Simulation summary

With DFT (r2SCAN), we obtain for monoclinic FeZr₃ [C2/m, #12] an average on-site force constant of Zr of 102 N/m and an average on-site force constant of Fe of 92 N/m.

Calculations on trigonal BiMgO₆Ru [P3̄1c, #163] with DFT (r2SCAN) yield an average on-site force constant of Bi of 384 N/m, an average on-site force constant of Mg of 91 N/m, an average on-site force constant of Ru of 569 N/m and an average on-site force constant of O of 193 N/m.